First-principles data

The reaction O-AsCl2* + H2O → O-AsCl(OH)* + HCl (co-reactant's ligand exchange; following O-H* + AsCl3 → O-AsCl2* + HCl; the grafted As is bonded to one O of the surface) on α-cristobalite SiO₂(101) surface with 4.9 single silanol groups/nm² (1.63 nm² cell) was studied in transition-state theory on HSE06-D3(BJ)//r2SCAN+rVV10 (remark: r2SCAN+rVV10 missed its lab check on barriers; a higher saddle may lie on the way; the products lie above the transition state), where its log10 surface reaction rate constant (s⁻¹, from the adsorbed state, 300 °C) equals 3.8 and its log10 surface reaction rate constant (s⁻¹, from the adsorbed state, 400 °C) equals 5.1.